DFT results

rutile stannic oxide, N_O center, under +3% of biaxial strain in the (001) plane, 25% N / DFT-LDA / net μ_spin per cell 1 Bohr magnetons
CsMgF3 (Pm-3m), In substituting for Mg, 12.5% In / r2SCAN meta-GGA / net μ_spin per cell 1 Bohr magnetons / maximum site-projected spin moment 0.501 Bohr magnetons
In2GaAlAs4 (Pmm2), neutral Al vacancy, 32-atom cell / DFT-LDA (remark: doubtful: the moment doesn't fit the electron count, so bands are partly filled on this k-mesh) / net μ_spin per cell 0.727 Bohr magnetons / maximum site-projected spin moment 0.092 Bohr magnetons
In4Ga3As7 (Cm), neutral Vac_In center (site 3 of 4), 42-atom cell / r2SCAN+rVV10 (remark: doubtful: the moment doesn't fit the electron count, so bands are partly filled on this k-mesh) / net μ_spin per cell 0.532 Bohr magnetons / maximum site-projected spin moment 0.037 Bohr magnetons
γ-tungstic oxide, neutral Vac_O center (site 1 of 6), 32-atom cell / DFT (PBE) (remark: doubtful) / net μ_spin per cell 0.432 Bohr magnetons / maximum site-projected spin moment 0.108 Bohr magnetons
Cs2Tl2Cl3F3 (R3m), neutral Tl vacancy (site 2 of 2), 30-atom cell / r2SCAN meta-GGA (remark: doubtful: the moment doesn't fit the electron count, so bands are partly filled on this k-mesh) / net μ_spin per cell 0.778 Bohr magnetons / maximum site-projected spin moment 0.186 Bohr magnetons
Li2MnCl4 (Fmmm), neutral Cl vacancy (5-fold site), 28-atom cell / DFT (PBE) (remark: doubtful) / net μ_spin per cell 0.071 Bohr magnetons / maximum site-projected spin moment 4.226 Bohr magnetons
Mg4SnGeSi2N8 (P1), Sb_Si center (site 1 of 2), 1 in 4 / DFT (PBEsol) / net μ_spin per cell 0.925 Bohr magnetons / maximum site-projected spin moment 0.177 Bohr magnetons